the gas-phase dissociation GeH(OMe) → Ge(OMe) + H was studied in ωB97M-V//ωB97X-D3(BJ) (remark: not checked against measurements), where its bond dissociation energy at 0 K equals 2.90 eV.

Within r2SCAN-D4//ωB97X-D3(BJ), the gas-phase dissociation EtCOMe → CH3CHC(O)CH3 + H (parent molecule: 2-butanone) (remark: not checked against measurements) is found to have a bond dissociation energy at 0 K of 3.58 eV.

Within ωB97M-V//ωB97X-D3(BJ), the gas-phase dissociation IrCp(C2Me2)(CO) → IrCp(CO) + MeC≡CMe (C2Me2: 2-butyne) (remark: not checked against measurements; a ground state's spin is unsure) is found to have a bond dissociation energy at 0 K of 2.47 eV.

Within CCSD(T)//ωB97X-D3(BJ), the gas-phase dissociation CF3CHO → CF3CO + H (parent molecule: trifluoroacetaldehyde) (remark: not checked against measurements) is found to have a bond dissociation energy at 0 K of 3.92 eV.

Within ωB97M-V//ωB97X-D3(BJ), the gas-phase dissociation SeH(SiMe3) → Se(SiMe3) + H (remark: not checked against measurements) is found to have a bond dissociation energy at 0 K of 3.24 eV.

Within PBE0-D3(BJ)//ωB97X-D3(BJ), the gas-phase dissociation HfOCl → HfCl + O (remark: not checked against measurements) is found to have a bond dissociation energy at 0 K of 7.53 eV.

Within r2SCAN-D4//ωB97X-D3(BJ), the gas-phase dissociation Ni(C2H4)(CO)3 → Ni(CO)3 + C2H4 (remark: not checked against measurements) is found to have a bond dissociation energy at 0 K of 0.89 eV.

the gas-phase dissociation GeCl2(C2H4) → GeCl2 + C2H4 was studied in B2GP-PLYP-D3(BJ)//ωB97X-D3(BJ) (remark: not checked against measurements), where its bond dissociation energy at 0 K equals 0.29 eV.

the gas-phase dissociation NbF4(NHMe) → NbF4 + NHMe was studied in PBE0-D3(BJ)//ωB97X-D3(BJ) (remark: not checked against measurements), where its bond dissociation energy at 0 K equals 3.20 eV.

the CuCl + F channel of gas-phase CuFCl dissociation was studied in CCSD(T)//ωB97X-D3(BJ) (remark: not checked against measurements), where its bond dissociation energy at 0 K equals 3.35 eV.

Within PBE0-D3(BJ)//ωB97X-D3(BJ), the PtS + S channel of gas-phase PtS2 dissociation (remark: not checked against measurements) is found to have a bond dissociation energy at 0 K of 3.46 eV.

the LaCl2 + Cl channel of gas-phase LaCl3 dissociation was studied in B2GP-PLYP-D3(BJ)//ωB97X-D3(BJ) (remark: not checked against measurements), where its bond dissociation energy at 0 K equals 5.23 eV.

the reaction SnF4(CO)(g) → SnF4(g) + CO(g) was studied in r2SCAN-D4//ωB97X-D3(BJ) (remark: not checked against measurements), where its bond dissociation energy at 0 K equals 0.29 eV.

Within B2GP-PLYP-D3(BJ)//ωB97X-D3(BJ), the gas-phase dissociation W(CO)2 → W(CO) + CO (remark: not checked against measurements; a ground state's spin is unsure) is found to have a bond dissociation energy at 0 K of 2.58 eV.

the gas-phase dissociation SiCl(OH) → Si(OH) + Cl was studied in PBE0-D3(BJ)//ωB97X-D3(BJ) (remark: not checked against measurements), where its bond dissociation energy at 0 K equals 4.59 eV.

Within PBE0-D3(BJ)//ωB97X-D3(BJ), the OsS2 + S channel of gas-phase OsS3 dissociation (remark: not checked against measurements) is found to have a bond dissociation energy at 0 K of 4.85 eV.

the gas-phase dissociation WOF4(OMe2) → WOF3(OMe2) + F was studied in ωB97M-V//ωB97X-D3(BJ) (remark: not checked against measurements), where its bond dissociation energy at 0 K equals 5.05 eV.

the RuHCl2 + Cl channel of gas-phase RuHCl3 dissociation was studied in B2GP-PLYP-D3(BJ)//ωB97X-D3(BJ) (remark: not checked against measurements; a ground state's spin is unsure), where its bond dissociation energy at 0 K equals 2.61 eV.

the gas-phase dissociation GaPhCl2 → GaPhCl + Cl was studied in ωB97M-V//ωB97X-D3(BJ) (remark: not checked against measurements), where its bond dissociation energy at 0 K equals 4.42 eV.

Within PBE0-D3(BJ)//ωB97X-D3(BJ), the gas-phase dissociation Zr(NH2)2(NMe2)2 → Zr(NH2)(NMe2)2 + NH2 (remark: not checked against measurements) is found to have a bond dissociation energy at 0 K of 4.09 eV.

the gas-phase dissociation VH → V + H was studied in ωB97M-V//ωB97X-D3(BJ) (remark: not checked against measurements; a ground state's spin is unsure), where its bond dissociation energy at 0 K equals 2.49 eV.

Within PBE0-D3(BJ)//ωB97X-D3(BJ), the reaction Ni(CO)3(OH2)(g) → Ni(CO)3(g) + H2O(g) (remark: not checked against measurements) is found to have a bond dissociation energy at 0 K of 0.19 eV.

the gas-phase dissociation SiCl2(thf) → SiCl2 + THF (thf: tetrahydrofuran) was studied in PBE0-D3(BJ)//ωB97X-D3(BJ) (remark: not checked against measurements), where its bond dissociation energy at 0 K equals 0.81 eV.

the CF2I + Cl channel of gas-phase CF2ClI dissociation was studied in ωB97M-V//ωB97X-D3(BJ) (remark: not checked against measurements), where its bond dissociation energy at 0 K equals 3.43 eV.

the CdCl + Cl channel of gas-phase CdCl2 dissociation was studied in ωB97M-V//ωB97X-D3(BJ) (remark: not checked against measurements), where its bond dissociation energy at 0 K equals 3.97 eV.

the reaction Mo(PF3)4(g) → Mo(PF3)3(g) + PF3(g) was studied in r2SCAN-D4//ωB97X-D3(BJ) (remark: not checked against measurements), where its bond dissociation energy at 0 K equals 1.56 eV.

the gas-phase dissociation CBr2I2 → CBr2I + I was studied in B2GP-PLYP-D3(BJ)//ωB97X-D3(BJ) (remark: not checked against measurements), where its bond dissociation energy at 0 K equals 1.68 eV.

the gas-phase dissociation AsH2(tBu) → AsH(tBu) + H was studied in B2GP-PLYP-D3(BJ)//ωB97X-D3(BJ) (remark: not checked against measurements), where its bond dissociation energy at 0 K equals 3.02 eV.

Within B2GP-PLYP-D3(BJ)//ωB97X-D3(BJ), Ir–C2H4 bond cleavage in gas-phase Ir(C2H4) (remark: not checked against measurements; includes a large, rough spin-orbit shift) is found to have a bond dissociation energy at 0 K of 2.16 eV.

Within B2GP-PLYP-D3(BJ)//ωB97X-D3(BJ), the gas-phase dissociation MoO2(NEt2) → MoO(NEt2) + O (remark: not checked against measurements) is found to have a bond dissociation energy at 0 K of 6.87 eV.

the gas-phase dissociation YCp → Y + Cp was studied in CCSD(T)//ωB97X-D3(BJ) (remark: not checked against measurements; a ground state's spin is unsure; an atom's spin-orbit lowering may be too small), where its bond dissociation energy at 0 K equals 4.26 eV.

Within B2GP-PLYP-D3(BJ)//ωB97X-D3(BJ), the gas-phase dissociation CuCp(py) → CuCp + pyridine (py: pyridine) (remark: not checked against measurements) is found to have a bond dissociation energy at 0 K of 1.72 eV.